Simulation summary

Pb3MgSeTe3 (Amm2, orthorhombic) was studied in HLE16, where its hole mass (harmonic mean over directions) equals 0.219 m_e.
Within SevenNet-0+D3(BJ) (machine-learned potential), scheelite-type ScVO4 (I41/a) (+1.5% biaxial strain in the (001) plane, other dimensions held) is found to have an energy relative to the unstrained cell of 5.966 meV/atom and a mean in-plane stress, positive in tension of 5.737 GPa.
BeMn3Se4 (R3m, rhombohedral) was studied in PET-OMat-S (machine-learned potential) (remark: not the ground state), where its lowest optical phonon at the zone centre (negative if imaginary) equals 32.47 cm⁻¹.
K2NbSbO6 (Fm-3m, cubic) (on the lattice of K2NbBiO6) was studied in r2SCAN, where its mean distance to the nearest neighbour equals 2.206 Å and its mean distance from the Sb site to its 6 nearest neighbours equals 2.044 Å.